DFT results

Formula, Space group, System, Method, Remark, Result
BN, F-43m, interstitial C, DFT-HSE06, -, d_NN(C–N) at q = +2 1.34 Å; d_NN(C–N) at q = +1 1.22 Å; d_NN(C–N) at q = 0 1.25 Å; d_NN(C–N) at q = -1 1.30 Å; d_NN(C–N) at q = -2 1.33 Å
Mo, Im-3m, "interstitial F, under 1 bar of F2, if no compound forms", DFT-r2SCAN, not checked against measurements, log₁₀ solubility of F (F/host atomic ratio) at 100 °C -23.7; log₁₀ solubility of F (F/host atomic ratio) at 400 °C -14.9; log₁₀ solubility of F (F/host atomic ratio) at 800 °C -10.7
elementary step *OH → *H + *O on the Al/Ni-terminated (110) surface of NiAl, -, -, optB88-vdW//rev-vdW-DF2, the same calculation in rev-vdW-DF2 missed its lab check, reaction barrier measured from the adsorbed reactant 0.88 eV
amorphous SiO2 with 4.1 OH/nm², -, "(2,4-dimethylpentadienyl)(ethylcyclopentadienyl)ruthenium adsorbed on a full inhibitor layer of trimethoxy(propyl)silane (bound by Si(nPr)(OMe)3 + H* → SiC5H13O2* + CH4O; 2.8 per nm²), less one molecule per cell,, cell footprint 1.45 nm², gas pressure set to 10 Pa", transition-state theory on HSE06-D3(BJ)//r²SCAN+rVV10, not checked against measurements; one patch of a glass that a learned potential made; the slab has a lower form; with estimated vibrations, "log10(θ) at adsorption-desorption equilibrium for the intact molecule, 250 °C, reactions ignored -6.9"
gallium nitride, -, "tungsten incorporated on the gallium sublattice, ground-state structure at each charge state q", DFT-HSE06, not checked against measurements, "lowest principal elastic dipole moment at charge +2 and E_F = E_v (positive sign: defect expands the lattice) 2.3 eV; middle principal elastic dipole moment at charge +2, Fermi level at VBM (sign convention: positive expands the crystal) 9.2 eV; most positive principal value of the elastic dipole tensor for charge state +2, Fermi level pinned at the VBM (positive for an expansive defect) 11.2 eV"
InAs (F-43m) with Mg on 6.25% of the In sites (1.1×10²¹ cm⁻³), -, "periodic array of neutral dopants, at the undoped r2SCAN+rVV10 lattice, no spin-orbit coupling", TASK on r²SCAN geometries, not checked against measurements, hole Fermi energy measured down from the top of the valence band 0.271 eV; height of the conduction-band minimum (CBM) above the Fermi energy 1.116 eV
a-InGaZnO4 obtained at a quenching rate of 3 K ps⁻¹, -, "O atom (bonded to 1 In, 1 Ga and 1 Zn at 1.86 to 2.08 Å), defect-free quenched configuration #3", r²SCAN with semicore states, such values missed their lab check; a learned potential made the glass, ¹⁷O C_Q 4.39 MHz
TaRuP, Pnma, "r2SCAN structure, axes b < a < c", HSE06 + Boltzmann transport with a constant mean free path, the same calculation in r2SCAN missed its lab check; a component's sign depends on the scattering that is assumed; so anisotropic that a polycrystal's value can lie far from the mean, "ordinary R_H (B ∥ a, B → 0, 295 K) 8.79 ×10⁻¹⁰ m³/C; ordinary Hall effect (OHE) coefficient in a weak b-axis magnetic field at 295 K (negative for electrons) -2.57 ×10⁻¹⁰ m³/C; initial slope dρ_H/dB of the ordinary Hall resistivity at 295 K for B ∥ c (negative if electron-like) -11.2 ×10⁻¹⁰ m³/C; directional mean of the ordinary Hall coefficient for ω_cτ ≪ 1 at 295 K (R_H < 0 for electrons) -1.67 ×10⁻¹⁰ m³/C"
Pca2_1 HfO2 (111) slab in vacuum (2 cation layers), -, "polar axis ∥ c, double-sided H2O adsorption at 4 per 45 Å² per face", HSE06 on r²SCAN+rVV10 geometries, the same calculation in r2SCAN+rVV10 missed its lab check; includes the effect of the field from its faces' net charge, "energy of adsorption on the initially bare film, per H2O (negative when energetically favoured) -0.991 eV"
Si in place of one Cu atom in the top plane of the Cu(110) surface, -, -, rev-vdW-DF2, -, vertical position of Si above the clean surface's outermost atoms -0.02 Å; off-centre displacement of the silicon atom 0.02 Å; distance from the silicon atom to its nearest copper neighbor 2.46 Å; QTAIM charge of Si 0.11 e; maximum relaxation distance of any host atom 0.07 Å
4H-SiC(0001) surface with each topmost Si atom terminated by one OH group, -, "band of the O-H stretch of hydrogen-bonded OH bonded to Si (12 modes per cell), supercell cross-section 1.0 nm²", DFT-PBEsol, an idealized termination, avg. bond length (stretching bonds) 0.986 Å
electron-impact ion-pair formation from gas-phase ScH3 giving ScH2⁺ and H⁻, -, -, r²SCAN-D4//ωB97X-D3(BJ), not checked against measurements; a ground state's spin is unsure, 0 K thermochemical threshold energy 8.95 eV